Calculated properties

When an Au_i^× center in rock-salt indium monoarsenide (32-atom cell) is calculated with r²SCAN, the maximum host-atom displacement is 0.334 Å.
When AgAu3Sn4Sb4 in P-43m is calculated with optB88-vdW, the Voigt–Reuss–Hill shear modulus is 7.93 GPa, the E_Hill is 22.84 GPa, the frequency of the highest optical mode at Γ in the computed cell is 121.2 cm-1, the mixing energy relative to AgSnSb and AuSnSb in the F-43m structure is 0.730 meV atom⁻¹, the Poisson's ratio ν_H in the Hill approximation is 0.441 and the speed of sound (longitudinal, polycrystalline) is 2.985 km s⁻¹.
When ZrVO4 in P2/c is calculated with r²SCAN, the cell parameter a is 4.859 Å, the lattice parameter b is 5.153 Å and the c-axis lattice parameter is 5.020 Å.
When BaMg2AuSi in I4mm is calculated with HSE06 (remark: doubtful: it includes the strain energy of another functional's geometry), the E_form is -0.50 eV per atom.
We ran LAK on a sodium atom occupying a scandium lattice site (site 3 of 3) in monoclinic Sc₂O₃ (sublattice concentration 1/12) and found that its total spin magnetic moment of the cell is 2 μB and its maximum spin magnetic moment on a single atom is 0.609 μB.
When the (100) surface of Zn2CdTe3 in Cmc21 (6.6 Å film) is calculated with PBEsol, the γ_surf is 0.29 J m-2.
When La2Ni2Au in Cmmm is calculated with PBEsol, the E_form is -0.51 eV per atom.
When a P_C center (site 2 of 4) in Hf5Ti2C7 in C2/m (1 in 21) is calculated with SG4 (remark: doubtful: it includes the strain energy of another functional's geometry), the substitutional energy is 0.56 eV.